Calculated properties

Compound & Space group & Case & Theory & Remark & Result \\
\hline
La2P2SeS & Pnma & - & DFT-PBEsol & - & enthalpy of formation -1.62 eV/atom \\
Cd4S3Te & R3m & - & HISS+SOC & - & calculated E$_{gap}$ 0.66 eV \\
monoclinic PdNiSn$_4$ & No. 14 & - & DFT-PBEsol & - & calculated E$_{gap}$ 0.00 eV \\
orthorhombic In$_2$Ga$_6$As$_3$Sb$_5$ & No. 42 & Sb$_{\mathrm{i}}^{0}$, 32-site supercell, all Δμ = 0 relative to the elemental phases & SCAN & doubtful: it includes the strain energy of another functional's geometry & E$_f$ 3.14 eV \\
HfTiGe & P-62m & - & r2SCAN+SOC & doubtful: it includes the strain energy of another functional's geometry & enthalpy of formation -0.76 eV/atom \\
Pb3SnSe3Te & P4mm & (110) surface, 9.4 Å film & HISS & - & CBM depth below vacuum 3.71 eV \\
Ti2ZnN & P63/mmc & - & mBEEF & - & D(E) averaged from about 0.4 eV below to about 0.4 eV above E$_F$ 0.494 states/eV per atom \\
tetragonal IrRh$_8$ & No. 139 & - & PET-OMAD-S (machine-learned potential) & - & C$_{44}$ 210.1 GPa; Poisson's ratio ν$_H$ in the Hill approximation 0.231; aggregate compressional wave velocity V$_P$ 6.212 km/s; v$_t$ (polycrystal) 3.674 km/s; Debye temperature from elastic constants 508.3 K \\
fluorite-type PtIn$_2$ & - & Mn$_{\mathrm{Pt}}$, 1 out of 8 & LAK & - & D(E) averaged from about 0.4 eV below to about 0.4 eV above E$_F$ 0.380 states/eV per atom; near-E$_F$ spin polarization -4.17 %; M$_{tot}$ per cell 3.641 μB; largest local magnetic moment (spin contribution) 3.814 μB \\
MgY$_2$Se$_3$ & - & film, in (001) orientation,, ≈9-Å-thick layer, indices in the ordered crystal's lattice basis & HISS & doubtful: this k-mesh is coarse for a metal & WF 1.97 eV \\
rhombohedral In$_2$Al$_3$PAs$_4$ & No. 160 & V$_{\mathrm{As}}^{0}$ (next to 4 In), simulation box of 40 atoms & DFT-HSE06 & - & calculated energy gap between occupied and unoccupied states 0.000 eV \\
monoclinic ZnGa$_6$SnN$_8$ & No. 6 & Ga$_{\mathrm{i}}^{0}$, simulation box of 32 atoms & DFT-r2SCAN & - & largest displacement of a host atom 0.897 Å \\
Mg2NiO3 & P-3m1 & - & DFT-r2SCAN & - & atomic volume 9.2 Å3/atom \\
orthorhombic TaPt$_2$ & No. 63 & (001) slab, slab thickness = 9.5 Å & DFT-r2SCAN & - & WF 4.94 eV \\
orthorhombic Y$_2$Te$_3$ & No. 70 & (001) slab, slab thickness = 12.9 Å & vdW-DF3-opt2 & - & calculated E$_{gap}$ 1.07 eV \\
BaPt2Zn2 & I4/mmm & (100) surface, 6.5 Å film & DFT-r2SCAN & doubtful & WF 3.55 eV \\